Within ωB97M-V/C-PCM//B3LYP-D4 with no outer waters, the aqueous half-reaction [SbF4(OH)2]⁻ + 2 H⁺ + 2 e⁻ ⇌ [SbF4(H2O)]⁻ + H2O (remark: the same calculation in ωB97M-V/SMD missed its lab check) is found to have an E° vs SHE of 0.46 V.
Within HSE06 on r2SCAN geometries, an O atom (bonded to 2 In and 1 Zn; to 1 In and 2 Zn without the defect; 3.00 Å from the defect) at interstitial H (charge -1; as H on metal; nearest metals Zn at 1.6 Å, Zn at 1.7 Å, In at 2.9 Å, In at 3.3 Å and Zn at 3.6 Å) in a-In-Zn-O (cation ratio In:Zn = 2:1) (remark: such values missed their lab check; a learned potential made the glass; usually not the lowest form at this charge; includes a lasting rearrangement of the glass) is found to have a nuclear quadrupole coupling constant C_Q of ¹⁷O of 6.43 MHz.
Zr-vacancy-assisted migration of Zr-site Ag in rock salt zirconium nitride [Fm3̄m, No. 225] (path: the lowest for long-range travel) was studied in DFT (PBEsol) (remark: a rival form or path lies close; not checked against measurements), where its migration volume (positive if pressure raises the barrier) equals 6.8 Å³, its minimum ∂Em/∂ε_biax over orientations, (001) plane, tensile strain positive equals -202 meV/%, its highest slope of migration energy vs. tensile biaxial strain in the (001) plane among hop orientations equals -172 meV/%, its minimum strain derivative of the migration barrier over orientations, uniaxial stress along [100] (tensile strain positive) equals -89 meV/% and its maximum strain derivative of the migration barrier over orientations, uniaxial stress along [100] (tensile strain positive) equals -64 meV/%.
An H atom (of a hydroxyl; nearest O at 0.980 and 1.98 Å; its O has Ga at 1.91 Å (which has 5 O), Ga at 1.95 Å (5 O)) at interstitial H (charge -1; as a hydroxyl; nearest metals Ga at 2.4 Å, Ga at 2.6 Å, Zn at 2.7 Å, Ga at 2.8 Å and In at 3.0 Å) in amorphous In-Ga-Zn oxide (In:Ga:Zn = 1:4:1) was studied in HSE06 on r2SCAN geometries (remark: such values missed their lab check, which had only other elements; a learned potential made the glass; it may ionize in a larger cell; metals trap two of the electrons, and in HSE06 such forms are almost never as stable as charge +1), where its nuclear quadrupole coupling constant C_Q of ²H equals 0.251 MHz and its electric field gradient asymmetry parameter equals 0.07.
Within HSE06 on r2SCAN geometries, a Zn atom (bonded to 4 O and 1 H; to 5 O without the defect; 2.10 Å from the defect) at an O vacancy holding one H (charge -1; as H on metal; the missing O was bonded to 1 In and 3 Zn; nearest metals Zn at 2.2 Å, Zn at 2.2 Å, Zn at 2.2 Å, In at 2.3 Å and Zn at 2.7 Å) in a-In-Zn-O (cation ratio In:Zn = 1:1) (remark: such values missed their lab check; a learned potential made the glass; it may ionize in a larger cell; metals trap two of the electrons, and in HSE06 such forms are almost never as stable as charge +1; the sign means little, as η is near 1) is found to have a zinc-67 quadrupolar coupling C_Q of -29.1 MHz.
Within RPBE//rev-vdW-DF2, CO₂ adsorbed on Ir(211) with an O precoverage of 5.5 nm⁻² (1.09 nm² cell) (remark: the same calculation in rev-vdW-DF2 missed its lab check on clean surfaces) is found to have an adsorption energy E_ads (negative = bound) of 0.13 eV.
A Ga atom (with a share of the trapped electrons; neighbours O at 1.91, 1.97 and 1.97 Å; nearest metal Zn at 2.44 Å; 1.59 Å from the defect) at an O vacancy (charge 0; the missing O was bonded to 1 Ga and 3 Zn; nearest metals Ga at 1.6 Å, Zn at 1.7 Å, Zn at 2.6 Å, Zn at 2.8 Å and Ga at 3.2 Å) in a-Ga-Zn-O (cation ratio Ga:Zn = 1:5) was studied in LAK ΔSCF on r2SCAN geometries (remark: not checked against measurements; a learned potential made the glass), where its Ga 2p BE shift vs. mean Ga BE of the defect-free film equals -0.35 eV.
An S atom (bonded to 3 W at 2.36 to 2.37 Å; 3.2 Å from the defect's centre; 1.4 Å into the monolayer WS2 from the other interface) at an S vacancy (charge 0; 1.5 Å into the monolayer WS2 from the interface) in a stack of amorphous HfO2 on monolayer WS2 was studied in PBEsol ΔSCF on HSE06+D3(BJ) geometries (remark: atoms' shifts narrowly missed their lab check; one small model of the interface), where its S 2p binding energy shift with respect to the same atom without the defect equals -0.11 eV, its initial-state contribution to the S 2p core-level shift relative to the same atom without the defect equals -0.13 eV and its final-state contribution to the S 2p core-level shift relative to the same atom without the defect equals 0.02 eV.
Within DFT (r2SCAN), the Be-C pair (Be_B–C_B) in h-boron nitride [P6₃/mmc, No. 194] (at the measured lattice, charge 0, Cs symmetry, local vibrational mode: the only one) (remark: may lie within the host's longitudinal optical band) is found to have a fraction of the mode's kinetic energy localized on the defect's C atom of 0.36, a fractional contribution to the kinetic energy of the mode from one nitrogen atom located 1.32 Å from the defect carbon of 0.17, a mode KE fraction on one nearby B of 0.07, a fractional contribution to the kinetic energy of the mode from one nitrogen atom located 1.38 Å from the defect carbon of 0.04, a fractional contribution to the kinetic energy of the mode from one nitrogen atom located 1.39 Å from the defect carbon of 0.02 and an angle between the c axis and the displacement of the defect C atom of 90 °.
Within HSE06 + one-dimensional multiphonon theory, an As-vacancy complex (As_Ge–v_Ge) in diamond-cubic germanium [Fd3̄m, No. 227] (net spin 1 μB at charge 0 and 0 μB at charge -1) (remark: the spin is unsure; depends on the cell's size; from an extrapolated curve; near or past the s-wave limit, so it only shows fast capture; such values missed their lab check badly, and real capture can be far faster) is found to have a hole capture cross-section σp at room temperature via direct multiphonon emission, defect charge q = -1 before capture of 1.8e-13 cm², a hole capture cross-section σp at 150 K via direct multiphonon emission, defect charge q = -1 before capture of 1.1e-13 cm², a hole capture cross-section σp at 450 K via direct multiphonon emission, defect charge q = -1 before capture of 2e-13 cm², a Cp (300 K, direct multiphonon capture, defect charge q = -1 before capture) of 3.5e-06 cm³/s and an activation energy of the hole capture cross section near 300 K for charge state -1 of 0.01 eV.
Within r2SCAN-D4//ωB97X-D3(BJ), the gas-phase abstraction WH2Cp2 + CF3 → WHCp2 + CHF3 (remark: the same calculation in ωB97M-V missed its lab check on transition metals' reaction enthalpies; strong spin-orbit coupling is left out) is found to have a ΔH_rxn at 298 K of -119.5 kJ/mol.
Within HSE06 on r2SCAN geometries, an O atom (bonded to 1 In, 1 Ga and 1 Zn at 1.81 to 2.08 Å) in amorphous InGaZnO_x (In/Ga/Zn molar ratio 3/1/1) (defect-free, quenched sample 6) (remark: such values missed their lab check; a learned potential made the glass) is found to have a nuclear quadrupole coupling constant C_Q of ¹⁷O of 4.85 MHz.
Within DFT (r2SCAN), an In atom (bonded to 6 O at 2.09 to 2.48 Å) in amorphous InGaZnO_x (In/Ga/Zn molar ratio 2/3/1) (defect-free, quenched sample 7) (remark: such values missed their lab check, which had only other elements; a learned potential made the glass) is found to have a ¹¹⁵In quadrupolar coupling constant C_Q of 121 MHz and an electric field gradient asymmetry parameter of 0.69.
the HCHO* → CH₂* + O* step on ruthenium(0001) carrying 3.1 preadsorbed N,N'-dimethylacetamidinate (Me-amd) ligands per nm² (1.59 nm² cell, Me-amd: N,N'-dimethylacetamidinate) was studied in optB88-vdW//rev-vdW-DF2 (remark: not checked against measurements), where its energy of reaction with all species adsorbed separately equals -1.11 eV.
Substitutional W on the Ti site in rutile (titanium dioxide) (charge 0, spin 1, about Cs symmetry, nucleus: O with 3 Ti at 1.88 to 2.03 Å, 2.03 Å from the atom with the most spin) was studied in r2SCAN on HSE06 geometries, where its oxygen-17 quadrupole coupling constant (QCC) equals 1.20 MHz and its ∫(ρ↑ − ρ↓) dV over the atom's Voronoi cell equals 0.010 electrons.
Within HSE06-D3(BJ)//r2SCAN+rVV10 with a CCSD(T) cluster correction, the etch step (*N)2(*NH)SiCl + HF(g) + H2O(g) → (*N)2SiClF + *NH2 + H2O(g) (HF breaking the Si-N back bond (to *NH), with H2O as the proton's relay) on β-Si₃N₄(0001) slab covered with 6.0 Cl/nm² and 6.0 NH/nm² (1.50 nm² cell) (remark: r2SCAN+rVV10 missed its lab check on barriers; a lower path may exist; the path runs on past a lower adduct) is found to have an activation energy from the adsorbed state of 2.46 eV, a ΔE‡ measured from the separated reactants of 1.86 eV and a reverse activation barrier measured from an intermediate state of 1.40 eV.